DFT results

According to r2SCAN+rVV10, a free-standing (001) slab of monoclinic (P21/c) ZrO2 with 6 cation layers (at +3% biaxial strain, bare) (remark: not checked against measurements; the k-mesh can miss a band edge) has a mean electron affinity χ of the two faces, referenced to the bulk conduction band minimum of 3.35 eV. At the r2SCAN+rVV10 level, a free-standing (100) slab of monoclinic (P21/c) Hf0.5Zr0.5O2 with 5 cation layers (Hf and Zr in alternate planes, bare) (remark: not checked against measurements; the k-mesh can miss a band edge) shows a bulk-referenced EA on the higher-vacuum-level side of the slab of 3.57 eV and an electron affinity (EA) based on the bulk conduction band edge, on the side where the vacuum level is lower of 3.34 eV. At the r2SCAN+rVV10 level, a substrate-free HfO2 film 8 cation layers thick, cut parallel to the (112) plane of the tetragonal P42/nmc crystal (indexed on a 3.6 × 3.6 × 5.2 Å cell, with 1 H2O taken up on each face per 36 Å² cell) (remark: not checked against measurements; it may have no barrier to the lower form; sensitive to the arrangement of H; only metastable; the k-mesh can miss a band edge) shows a bulk-referenced EA on the higher-vacuum-level side of the slab of 2.85 eV and an electron affinity (EA) based on the bulk conduction band edge, on the side where the vacuum level is lower of 2.66 eV.